* Si, gold–antimony complex (Au_Si–Sb_Si), charge -1, spin 1/2, about Cs symmetry, nucleus: Au with 3 Si at 2.35 to 2.37 Å and 1 Sb at 2.64 Å, part of the defect and with the most spin: DFT-HSE06 (remark: transition-metal guests' couplings missed their lab check; the orbital term is left out, and may be large) A_iso(¹⁹⁷Au) -41.5 MHz, b(¹⁹⁷Au) (A∥ = A_iso + 2b) 20.4 MHz
* 4H-CSi, gold substituting for silicon (Au_Si), 4H polytype, charge +1, spin 1, on the hexagonal site of Si, about Cs symmetry, nucleus: Au with 4 C at 2.09 to 2.14 Å, part of the defect, 2.14 Å from the atom with the most spin: r²SCAN on HSE06 geometries (remark: transition-metal guests' couplings missed their lab check; the ground state is unsure; the orbital term is left out, and may be large) A_iso(¹⁹⁷Au) -74.1 MHz, b(¹⁹⁷Au) (A∥ = A_iso + 2b) -9.45 MHz